{"formula": "equilibrium [Fe(C₃H₂O₄)₂(H₂O)₂]⁻ + C₃H₂O₄²⁻ ⇌ [Fe(C₃H₂O₄)₃]³⁻ + 2 H₂O in aqueous solution", "case": "ligand, in any protonation state: malonate", "xc": "r2SCAN-D4/SMD//B3LYP-D4 with 12 explicit outer waters", "remark": "the same calculation in ωB97M-V/SMD missed its lab check; the method's mean absolute error on like measurements is 2.9 log units", "log10 of the binding constant at 25 °C": 0.1}
{"formula": "aqueous reaction [Ga(H₂O)₆]3+ + C₆H₆NO₆3- ⇄ [Ga(C₆H₆NO₆)(H₂O)₂] + 4 H₂O", "case": "ligand, in any protonation state: nitrilotriacetate", "xc": "ωB97M-V/SMD//B3LYP-D4 with 12 explicit outer waters", "remark": "this method missed its lab check; the method's mean absolute error on like measurements is 2.5 log units", "log10 of the binding constant at 25 °C": 25.7, "standard Gibbs energy of reaction at 25 °C [kJ/mol]": -146.5}
{"formula": "formation of [Ce(C₂O₄)(H₂O)₇]⁺ and H₂O from [Ce(H₂O)₈]³⁺ and C₂O₄²⁻ in aqueous solution", "case": "ligand, in any protonation state: oxalate", "xc": "PBE0-D3(BJ)/SMD//B3LYP-D4 with no outer waters", "remark": "the same calculation in ωB97M-V/SMD missed its lab check; the method's mean absolute error on like measurements is 10.0 log units", "log10 of the binding constant at 25 °C": 13.0}
{"formula": "reaction [HfCl₃(H₂O)₄]⁺ + Cl⁻ ⇌ [HfCl₄(H₂O)₂] + 2 H₂O in aqueous solution", "xc": "PBE0-D3(BJ)/SMD//B3LYP-D4 with 12 explicit outer waters", "remark": "the same calculation in ωB97M-V/SMD missed its lab check; the method's mean absolute error on like measurements is 3.3 log units", "log10 of the binding constant at 25 °C": -0.4}